Calculated properties

Crystal & Case & Functional & Remark & Intrinsic coercive field from the path's steepest slope (forward) [MV/cm] & Intrinsic coercive field from the path's steepest slope (backward) [MV/cm] \\
\hline
wz-AlN:Mg,Ti with 16.7% Mg and 16.7% Ti as percentages of all cation sites & (0001) film with εxx = εyy = -2% in the film plane, one Al32Mg8Ti8N48 SQS supercell, all dipoles reversed together via the layered hexagonal structure & r2SCAN+rVV10 & this method missed its lab check; real films switch at far lower fields & 35.3 & 34.5 \\
polar orthorhombic (Pca21) Hf0.5Zr0.5O2 & uniform switching with polar-spacer interchange, (011) film, ε_biax = -2%, one quasirandom Hf16Zr16O64 cell & r2SCAN+rVV10 & this method missed its lab check; real films switch at far lower fields & 13.1 & 13.1 \\
germanium-doped Hf0.75Zr0.25O2 in the polar Pca2_1 phase, Ge on 6.25% of cation sites & fully relaxed, one Hf23Zr7Ge2O64 SQS, uniform shift-across (SA) switching path through Pbcm, O passing through the cation planes & r2SCAN+rVV10 & this method missed its lab check; real films switch at far lower fields & 18.6 & 18.7 \\
polar orthorhombic (Pca21) ZrO2 with Y on 3.12% of the cation sites and V on 3.12% of the cation sites & stress-free, one quasi-random Zr30YVO64 cell, uniform polarization reversal with the polar and spacer layers swapping roles & r2SCAN+rVV10 & this method missed its lab check; real films switch at far lower fields & 7.5 & 8.2 \\
HfO2 (polar orthorhombic Pca2₁) doped with Lu on 6.25% of the cation sublattice and charge-balanced by vacancies on 1.56% of O sites & uniform switching with polar-spacer interchange, (111) film, ε_biax = +2%, one quasirandom Hf30Lu2O63 cell & r2SCAN & the same calculation in r2SCAN+rVV10 missed its lab check; another path to the same state is lower; real films switch at far lower fields & 12.0 & 11.4 \\
HfO2 (polar orthorhombic Pca2₁) doped with La on 6.25% of the cation sublattice and charge-balanced by vacancies on 1.56% of O sites & (001) film, -3% biaxial strain, Hf30La2O63 SQS cell, homogeneous polarization switching via the tetragonal phase & r2SCAN & the same calculation in r2SCAN+rVV10 missed its lab check; the tetragonal structure is distorted; real films switch at far lower fields & 21.5 & 12.6 \\
N/F anion-codoped Pca21 HfO2, N on 1.56% and F on 1.56% of the anion sublattice & unclamped Hf32O62NF supercell, homogeneous polarization inversion that interconverts the polar and nonpolar layers & r2SCAN+rVV10 & this method missed its lab check; another path to the same state is lower; real films switch at far lower fields & 18.0 & 14.5 \\
polar Pca2₁ phase of Hf0.5Zr0.5O2 with 3.12 cat.% Ca and 6.25 cat.% Ta & stress-free, single Zr15Hf14Ta2CaO64 special quasirandom structure, collective polarization reversal through the nonpolar tetragonal intermediate & PBEsol & the same calculation in r2SCAN+rVV10 missed its lab check; real films switch at far lower fields & 13.0 & 13.7 \\
wz-AlN:Zn,Zr with 16.7% Zn and 16.7% Zr as percentages of all cation sites & (0001) film with εxx = εyy = -3% in the film plane, one Al32Zn8Zr8N48 SQS supercell, all dipoles reversed together via the layered hexagonal structure & r2SCAN+rVV10 & this method missed its lab check; real films switch at far lower fields & 43.7 & 43.0 \\
AlN in the wurtzite structure with 2.08% C and 2.08% O anion substitution & homogeneous ferroelectric switching via the layered hexagonal (h-BN-like) state, Al48CN46O supercell, zero external stress & LDA & the same calculation in r2SCAN+rVV10 missed its lab check; real films switch at far lower fields & 27.3 & 27.3 \\
N-substituted o-HfO2 (Pca2₁, polar) with N on 3.12% of anion sites and compensating vacancies on 1.56% of O sites & (001) film strained -2% biaxially, Hf32O61N2 model cell, polarization reversed uniformly by way of the tetragonal structure & LDA & the same calculation in r2SCAN+rVV10 missed its lab check; real films switch at far lower fields & 16.0 & 12.8 \\
wurtzite GaN with Zn on 8.33% of the cation sites and Zr on 8.33% of the cation sites & (0001) film at -2% biaxial strain, one quasi-random Ga40Zn4Zr4N48 cell, uniform polarization reversal through the layered hexagonal structure & r2SCAN+rVV10 & this method missed its lab check; real films switch at far lower fields & 44.3 & 43.1 \\
wz-GaN:Mg,Ge with 25% Mg and 25% Ge as percentages of all cation sites & zero stress, single Ga24Mg12Ge12N48 SQS, homogeneous polarization switching via the nonpolar h-BN-like phase & PBEsol & the same calculation in r2SCAN+rVV10 missed its lab check; real films switch at far lower fields & 36.9 & 34.9 \\
polar orthorhombic (Pca21) HfO2 with Y on 12.5% of the cation sites, Ti on 6.25% of the cation sites and compensating vacancies on 3.12% of the O sites & stress-free, one quasi-random Hf26Y4Ti2O62 cell, uniform polarization reversal with the polar and spacer layers swapping roles & LDA & the same calculation in r2SCAN+rVV10 missed its lab check; the polar phase is strongly distorted; real films switch at far lower fields & 12.2 & 5.3 \\
polar orthorhombic (Pca21) ZrO2 & (101) film at +1% biaxial strain, uniform polarization reversal with the polar and spacer layers swapping roles & r2SCAN+rVV10 & this method missed its lab check; another path to the same state is lower; real films switch at far lower fields & 14.6 & 14.6 \\
HfO2 (polar orthorhombic Pca2₁) doped with Y on 6.25% of the cation sublattice and charge-balanced by vacancies on 1.56% of O sites & (111) film, -1% biaxial strain, Hf30Y2O63 SQS cell, homogeneous polarization switching via the tetragonal phase & r2SCAN & the same calculation in r2SCAN+rVV10 missed its lab check; real films switch at far lower fields & 14.3 & 12.0 \\